An O atom (bonded to 2 In, 1 Ga and 1 Zn; to 1 In, 1 Ga and 1 Zn without the defect; 3.87 Å from the defect) at an O vacancy holding one H (charge -1; as H on metal; the missing O was bonded to 2 In and 2 Zn; nearest metals Zn at 1.6 Å, Zn at 2.2 Å, In at 2.3 Å, In at 2.6 Å and Zn at 3.1 Å) in non-crystalline InGaZnO4 was studied in r2SCAN (remark: not checked against measurements; a learned potential made the glass; it may ionize in a larger cell; metals trap two of the electrons, and in HSE06 such forms are almost never as stable as charge +1; includes a lasting rearrangement of the glass; without the cell's charged background, about 0.2 eV higher per unit of positive charge; with the core hole its sign may differ), where its ΔE_B(O 1s, initial state) with respect to the pristine-film O average equals 0.34 eV and its change in the atom's initial-state O 1s binding energy on introducing the defect equals 0.07 eV.